Computed values

Calculations on a free-standing 0.71 nm thick (110) film of Al2 Cu1 [#140] (7 atomic layers thick, Al surface and Cu subsurface layers on each side, 0.77 Å apart before relaxation) with DFT (r2SCAN) yield an optimized spacing between layers 1 and 2, counted from the top surface of 0.517 angstrom, an optimized spacing between layers 2 and 3, counted from the top surface of 0.686 angstrom and an optimized spacing between layers 3 and 4, counted from the top surface of 1.418 angstrom.

With DFT (r2SCAN), we obtain for a free-standing 1.4 nm thick (110) film of Ta [Im-3m] (6 atomic layers) an optimized spacing between layers 1 and 2, counted from the top surface of 2.230 angstrom, an optimized spacing between layers 2 and 3, counted from the top surface of 2.340 angstrom and an optimized spacing between layers 3 and 4, counted from the top surface of 2.339 angstrom.